Compound	Case	Functional	Remark	Result
amorphous SiO2 with 4.1 OH per nm²	surface O atom (bonded to N of the adsorbate; 0.3 Å above the adsorbate-free surface's top heavy atom) beside reacted NF3 (split into FNO (with O from the slab, with no bond to the surface) and 2 × F (on Si)), coverage 0.69 per nm²	r²SCAN on r²SCAN+rVV10 geometries	one small patch, and a learned potential made the glass; the surface is metastable, as it has a lower form; other products may be lower; less sure, as electrons probably drifted into a level that the hole pulls down	final-state partial charge on O from Bader analysis, including the charge of the core hole -0.44 e
a-HfO2 functionalized with OH at 6.7 groups/nm²	surface O atom (bonded to 3 Hf, and to Al of the adsorbate; 2.9 Å below the adsorbate-free surface's top heavy atom) beside intact adsorbed AlMe2(OiPr), at a coverage of 0.84/nm²	r²SCAN on r²SCAN+rVV10 geometries	one small patch, and a learned potential made the glass	net Bader charge of the oxygen atom in the ground state -1.46 e; final-state partial charge on O from Bader analysis, including the charge of the core hole -0.88 e